{"formula": "clean ruthenium (0001) surface", "case": "reaction [C2H3O2]* + Ru(acac)2(CO)2 → [C2H3O2]Ru(acac)2(CO)* + CO (Ru(acac)2(CO)2 = bis(acetylacetonato)dicarbonylruthenium) at a full inhibitor layer of acetic acid (bound by AcOH → C2H3O2* + ½ H2; 7.6 per nm²), surface cell area 1.57 nm², p = 10 Pa", "xc": "transition-state theory on rev-vdW-DF2//r2SCAN+rVV10", "remark": "not checked against measurements; a higher saddle may lie on the way; from a constrained structure, not a true saddle; with estimated vibrations", "log10 of the net rate per site in s⁻¹ at 150 °C, ignoring competing reactions": -31.6, "log10 of the net rate per site in s⁻¹ at 250 °C, ignoring competing reactions": -26.3, "log10 of the net rate per site in s⁻¹ at 350 °C, ignoring competing reactions": -22.6}
{"formula": "a-HfO₂ (6.7 OH/nm²)", "case": "tetraisopropoxohafnium adsorbed on a full inhibitor layer of aniline (bound by aniline + OH* → C6H6N* + H2O; 4.2 per nm²), less one molecule per cell,, supercell area of 1.19 nm²", "xc": "optB88-vdW//r2SCAN+rVV10", "remark": "not checked against measurements; crowded by its periodic images; one patch of a glass that a learned potential made", "adsorption energy for molecular (undissociated) adsorption, negative if favorable [eV]": -1.41}
{"formula": "amorphous Al₂O₃ with 7.2 × 10¹⁴ F atoms/cm²", "case": "reaction Ru(tmm)(CO)3 → Ru(tmm)(CO)2* + CO (Ru(tmm)(CO)3 = tricarbonyl(trimethylenemethane)ruthenium) at a full inhibitor layer of (dimethylamino)trimethylsilane (bound by SiMe3(NMe2) → SiMe3(NMe2)*; 0.9 per nm²), supercell area of 1.11 nm²", "xc": "HSE06-D3(BJ)//r2SCAN+rVV10", "remark": "not checked against measurements; one patch of a glass that a learned potential made; the slab has a lower form", "transition-state energy relative to the separated reactants [eV]": 0.94, "transition-state energy relative to the adsorbed state [eV]": 1.85, "change in transition-state energy due to the inhibitor (inhibited − uninhibited, most favorable site on each) [eV]": 0.32, "reaction energy from the separated reactants to the adsorbed products [eV]": 0.76, "reaction energy from the separated reactants to the separated products [eV]": 0.98}
{"formula": "pristine (100) surface of TiN", "case": "reaction [C2H5S]* + Ru(EtCp)2 → EtCp* + [C2H5S]Ru(EtCp) (Ru(EtCp)2 = bis(ethylcyclopentadienyl)ruthenium) at a full inhibitor layer of ethanethiol (bound by EtSH → C2H5S* + ½ H2; 5.0 per nm²), less one molecule per cell,, surface cell area 1.78 nm², p = 10 Pa", "xc": "transition-state theory on optB88-vdW//r2SCAN+rVV10", "remark": "not checked against measurements; from a constrained structure, not a true saddle; with estimated vibrations", "log10 of the net rate per site in s⁻¹ at 150 °C, ignoring competing reactions": -26.9, "log10 of the net rate per site in s⁻¹ at 250 °C, ignoring competing reactions": -21.1, "log10 of the net rate per site in s⁻¹ at 350 °C, ignoring competing reactions": -17.1}
{"formula": "a-InGaZnO₄ (6.9 OH/nm²)", "case": "tricarbonyl(trimethylenemethane)ruthenium adsorbed on a full inhibitor layer of aniline (bound by aniline + OH* → C6H6N* + H2O; 4.3 per nm²), supercell area of 1.16 nm²", "xc": "transition-state theory on r2SCAN+rVV10", "remark": "not checked against measurements; one patch of a glass that a learned potential made; the slab has a lower form; with estimated vibrations", "Arrhenius activation energy of molecular desorption at 250 °C [eV]": 0.47, "log10 of the prefactor of molecular desorption in s⁻¹ at 250 °C": 17.6, "log10 of the rate constant for non-dissociative desorption in s⁻¹ at 150 °C": 11.9, "log10 of the rate constant for non-dissociative desorption in s⁻¹ at 250 °C": 13.0}
{"formula": "clean tungsten (110) surface", "case": "reaction HfCp2Cl2 → C10H9Cl2Hf* + H* (by C-H scission; HfCp2Cl2 = dichlorobis(cyclopentadienyl)hafnium) at a full inhibitor layer of aniline (bound by aniline → C6H6N* + ½ H2; 2.7 per nm²), surface cell area 1.48 nm², p = 10 Pa", "xc": "transition-state theory on optB88-vdW//r2SCAN+rVV10", "remark": "not checked against measurements; assumes that the H is carried off; with estimated vibrations", "log10 of the net rate per site in s⁻¹ at 150 °C, ignoring competing reactions": -11.6, "log10 of the net rate per site in s⁻¹ at 250 °C, ignoring competing reactions": -9.8, "log10 of the net rate per site in s⁻¹ at 350 °C, ignoring competing reactions": -8.5}
{"formula": "clean copper (111) surface", "case": "reaction Co(CO)3(NO) → Co(CO)2(NO)* + CO* at a full inhibitor layer of aniline (bound by aniline → C6H6N* + ½ H2; 5.4 per nm²), less one molecule per cell,, surface cell area 1.48 nm², p = 10 Pa", "xc": "transition-state theory on optB88-vdW//r2SCAN+rVV10", "remark": "not checked against measurements; the product can fall back, so it assumes a further step that takes 1 s; the top may be a constrained point on the way into the layer; with estimated vibrations", "log10 of the net rate per site in s⁻¹ at 150 °C, ignoring competing reactions": -28.3, "log10 of the net rate per site in s⁻¹ at 250 °C, ignoring competing reactions": -25.4, "log10 of the net rate per site in s⁻¹ at 350 °C, ignoring competing reactions": -23.4}
{"formula": "amorphous SiO2 with 4.1 OH per nm²", "case": "reaction O-H* + GaCl3 → O-GaCl2* + HCl at a full inhibitor layer of (dimethylamino)trimethylsilane (bound by SiMe3(NMe2) + H* → SiC3H9* + C2H7N; 2.8 per nm²), 1.45 nm² cell", "xc": "r2SCAN+rVV10", "remark": "not checked against measurements; includes a rearrangement of the surface; one patch of a glass that a learned potential made; the slab has a lower form", "transition-state energy relative to the separated reactants [eV]": 0.11, "transition-state energy relative to the adsorbed state [eV]": 0.80, "change in transition-state energy due to the inhibitor (inhibited − uninhibited, most favorable site on each) [eV]": 0.69, "reaction energy from the separated reactants to the adsorbed products [eV]": -0.02, "reaction energy from the separated reactants to the separated products [eV]": -0.14}
{"formula": "bare C54-phase TiSi₂(001)", "case": "reaction C4H12NSi* → CH3* + C3H9NSi* at a full inhibitor layer of bis(dimethylamino)dimethylsilane (bound by SiMe2(NMe2)2 → SiC4H12N* + C2H6N*; 1.3 per nm²), supercell area of 1.57 nm²", "xc": "transition-state theory on r2SCAN+rVV10", "remark": "this method missed its lab check on layers' densities and losses; the products may lie far above their lowest places; the slab has a lower form; with estimated vibrations", "log10 of the rate constant of the reverse reaction in s⁻¹ at 250 °C": 7.5}
{"formula": "bare TiC(100) versus amorphous SiO₂ with 4.1 OH per nm²", "case": "initial uptake of bis(cyclopentadienyl)ruthenium with no inhibitor, precursor partial pressure 10 Pa", "xc": "transition-state theory on r2SCAN+rVV10 (no better than guessing on published processes)", "remark": "this method missed its lab check on sticking probabilities; first steps on ideal surfaces, not a film's selectivity; one patch of a glass that a learned potential made; the slab has a lower form; this approach missed its lab check on selectivity", "log₁₀ of the uptake-rate ratio of TiC(100) to SiO₂ at 150 °C": 11.5, "log₁₀ of the uptake-rate ratio of TiC(100) to SiO₂ at 250 °C": 8.5, "log₁₀ of the uptake-rate ratio of TiC(100) to SiO₂ at 350 °C": 6.4}
{"formula": "wurtzite CoO(0001) with 5.7 bridging OH per nm² (a model of cobalt's native oxide)", "case": "reaction Mo(cht)(CO)3 → C10H7MoO3* + H* (by C-H scission, and then H2O leaves to the gas, taking the surface's OH with it; Mo(cht)(CO)3 = tricarbonyl(cycloheptatriene)molybdenum), 1.40 nm² cell", "xc": "r2SCAN+rVV10", "remark": "not checked against measurements", "reaction energy from the separated reactants to the adsorbed products [eV]": -0.51, "reaction energy from the separated reactants to the separated products [eV]": 0.45, "by-product desorption energy [eV]": 0.95}
{"formula": "amorphous MoO3 with 4.1 OH per nm² (a model of molybdenum's native oxide)", "case": "reaction O-H* + MoCl5 → O-MoCl4* + HCl at a full inhibitor layer of bis(dimethylamino)dimethylsilane (bound by SiMe2(NMe2)2 + H* → SiC4H12N* + C2H7N; 2.0 per nm²), 1.46 nm² cell, gas at 10 Pa", "xc": "transition-state theory on rev-vdW-DF2//r2SCAN+rVV10", "remark": "not checked against measurements; a structure isn't fully relaxed; from a constrained structure, not a true saddle; its electronic state is in doubt; one patch of a glass that a learned potential made; with estimated vibrations", "log10 of the net rate per site in s⁻¹ at 250 °C, ignoring competing reactions": -0.5, "log10 of the net rate per site in s⁻¹ at 400 °C, ignoring competing reactions": -0.5, "log10 of the net rate per site in s⁻¹ at 550 °C, ignoring competing reactions": -0.4}